Mo2ReS5Te in Cm; BEEF-vdW (remark: doubtful: the cell and its end members may not have kept one structure); mixing enthalpy with respect to Cm Mo3S5Te and Cm Re3S5Te 10.81 meV atom⁻¹